Simulation summary

| Compound | System | Method | Remark | Result |
|---|---|---|---|---|
| reaction Mo(C6H6)2* → Mo(cyclo[CCHCHCHCHCH])(C6H6)* + H* on Mo(110) precovered with 1.7 C6H6 per nm² | 1.75 nm² cell | harmonic transition-state theory on optB88-vdW//rev-vdW-DF2 | the same calculation in rev-vdW-DF2 missed its lab check on clean surfaces' barriers; may be too fast, as any rise to the separated fragments isn't counted | decadic logarithm of the forward rate coefficient in s⁻¹ at 200 °C 6.6; decadic logarithm of the forward rate coefficient in s⁻¹ at 300 °C 7.7; decadic logarithm of the forward rate coefficient in s⁻¹ at 400 °C 8.5 |
| reaction of surface-bound MoCl5 with one hydrogen adatom that leaves MoCl4 and HCl adsorbed on the Mo/N-terminated (001) face of beta-phase Mo2N | - | harmonic transition-state theory on optB88-vdW//rev-vdW-DF2 | the same calculation in rev-vdW-DF2 missed its lab check on barriers; only an estimate, as no saddle converged; further bonds break past the saddle | log10 of the forward rate constant in s⁻¹ at 200 °C, per site at unit coverages -3.6; log10 of the forward rate constant in s⁻¹ at 300 °C, per site at unit coverages -0.4; log10 of the forward rate constant in s⁻¹ at 400 °C, per site at unit coverages 1.9; log₁₀(k_−1/s⁻¹), reverse step, per site with θ = 1 for each reacting adsorbate, T = 300 °C 5.9 |